First-principles data

At the rev-vdW-DF2 level, B atom adsorbed on the Ru(0001) surface shows a shortest B–Ru bond length between adsorbate and surface of 2.02 Å.